DFT results

| Crystal | Case | Functional | Kinetic energy of the silicon atom's motion normal to the surface at 5.57 fs into the trajectory [eV] | Kinetic energy of the silicon atom's motion normal to the surface at 11.74 fs into the trajectory [eV] | Kinetic energy of the silicon atom's motion normal to the surface at 17.58 fs into the trajectory [eV] | Kinetic energy of the silicon atom's motion normal to the surface at 25.47 fs into the trajectory [eV] | Kinetic energy of the silicon atom's motion normal to the surface at 34.33 fs into the trajectory [eV] | Kinetic energy of the silicon atom's motion normal to the surface at 44.18 fs into the trajectory [eV] |
|---|---|---|---|---|---|---|---|---|
| Si(100)-(2×1), with one OH and one H on each dimer, and every OH on the same side of the row | recoil ejection of Si from the surface, kick along the outward normal to the Si atom, which has 4 Si-Si bonds to the surface and lies 3.26 Å below the highest atom, 1.18 nm² cell at 0 K, one trajectory after a recoil of 14.11 eV | r²SCAN molecular dynamics | 12.49 | 9.40 | 7.36 | 5.43 | 4.33 | 3.69 |